At the PET-MAD-S 1.6 (machine-learned potential) level, Ta2ZnGa3 (R-3m) shows a lowest q = 0 optical phonon frequency ν_opt (minus sign if imaginary) of 57.65 cm-1.